First-principles data

[r²SCAN] BaIrSbO6 (P312, no. 149), neutral V_{O}, 27-atom supercell: net spin moment of the cell = 4 μB, largest spin moment on one atom = 0.887 μB
[PBEsol] CdZn3S4 (P-4m2, no. 115), As_{S} (next to 2 Cd and 2 Zn), 12.5% As-doped (remark: doubtful): net spin moment of the cell = 0.337 μB, largest spin moment on one atom = 0.097 μB
[PBEsol] AgAuCl4, neutral Cl vacancy (1-fold site) in a sheet, 36-atom cell: net spin moment of the cell = 1 μB, largest spin moment on one atom = 0.317 μB
[r²SCAN] K2LaO6I (Fm-3m, no. 225), N_{O}, 16.7% N-doped: net spin moment of the cell = 1 μB, largest spin moment on one atom = 0.673 μB
[OFR2] hexagonal gadolinium indate, Zr_{In}, substitution level 1/6 (remark: doubtful): net spin moment of the cell = 41.62 μB, largest spin moment on one atom = 6.644 μB
[revTPSS] Sc3Ga2Al3P8 (Cmm2, no. 35), neutral V_{Sc} (site 2 of 2), 32-atom supercell (remark: doubtful: the cell, or its vacuum, may be too small for this result): net spin moment of the cell = 0.999 μB, largest spin moment on one atom = 0.194 μB
[r²SCAN+D3(BJ)] NaGaAs (C2/m, no. 12), neutral Ga_{As}, 36-atom supercell (remark: doubtful): net spin moment of the cell = 0.333 μB, largest spin moment on one atom = 0.044 μB
[r²SCAN] Rb6Zn3PTe5 (P-1, no. 2), two widely spaced dopants: net spin moment of the cell = 2 μB, largest spin moment on one atom = 0.447 μB, interaction energy of the pair (negative for attraction) = 0.018 eV
[PBEsol] lithium azide (R-3m, no. 166), O_{N} (1-fold site), substitution level 1/24: net spin moment of the cell = 0.998 μB
[r²SCAN+rVV10] Y3GaS6 (Cmc21, no. 36), Pb_{Ga}, substitution level 1/4: net spin moment of the cell = 1 μB, largest spin moment on one atom = 0.258 μB
[WC] ilmenite-type LN, Zn_{Nb}, 25% Zn-doped: net spin moment of the cell = 3 μB, largest spin moment on one atom = 0.523 μB
[PBEsol+D3(BJ)] Mg4Zn3O7 (R-3m, no. 166), In_{Zn} (site 1 of 2), 11.1% In-doped (remark: doubtful): net spin moment of the cell = 0.198 μB, largest spin moment on one atom = 0.022 μB
[PBEsol] Sr2LaCoMnO7 (I4mm, no. 107), neutral V_{O} (next to 1 Co), 48-atom supercell (remark: doubtful): net spin moment of the cell = 18.24 μB
[PBEsol+D3(BJ)] Ca3InN3 (P63/m, no. 176), neutral V_{Ca}, 28-atom supercell: net spin moment of the cell = 2 μB, largest spin moment on one atom = 0.655 μB
[r²SCAN] RbK2SbBr6 (R3), Te substituting for Br (site 2 of 2), 1 in 18: net spin moment of the cell = 1 μB, largest spin moment on one atom = 0.446 μB
[LDA] Sn5S8Se2 (P-3m1), As substituting for S (site 3 of 4), 1 in 24: net spin moment of the cell = 1 μB, largest spin moment on one atom = 0.491 μB
[GAM] K2AlH5 (P4/mmm, no. 123), neutral Cu_{i}, 32-atom supercell: net spin moment of the cell = 1 μB, largest spin moment on one atom = 0.140 μB
[optPBE-vdW] Sc2InAl3N6 (P-3m1, no. 164), neutral N_{i}, 48-atom supercell: net spin moment of the cell = 1 μB, largest spin moment on one atom = 0.209 μB
[r²SCAN] Mn2SCl2 (C2/m), Fe substituting for Mn, 1 in 12: net spin moment of the cell = 1 μB, largest spin moment on one atom = 4.464 μB
[LDA] BiSAt (P21/m), Te substituting for At, 1 in 8 (remark: doubtful): net spin moment of the cell = 0.001 μB, largest spin moment on one atom = 0.000 μB
[r²SCAN] Ba3Cr2S6 (R-3c, no. 167), Sb_{S}, substitution level 1/24 (remark: not the ground state): net spin moment of the cell = 23 μB, largest spin moment on one atom = 3.005 μB
[PBEsol] zircon scandium vanadate, C_{O}, substitution level 1/24: net spin moment of the cell = 2.001 μB, largest spin moment on one atom = 0.619 μB
[revTPSS] dolomite-type BaB2SnO6, vanadium atom occupying a Sn lattice site, substitution level 1/4: net spin moment of the cell = 1 μB, largest spin moment on one atom = 0.990 μB
[r²SCAN+D3(BJ)-ATM] ZnIn6GeN8 (Pm, no. 6), Cd_{In} (site 6 of 6), substitution level 1/12 (remark: doubtful): net spin moment of the cell = 0.156 μB, largest spin moment on one atom = 0.058 μB